Computed values

[r2SCANh] LiBi3O6 in P21/c: calculated least direct gap = 2.84 eV, calculated band gap with spin-orbit coupling = 2.72 eV, density = 8.97 g/cm³, energy above competing phases = 50 meV/atom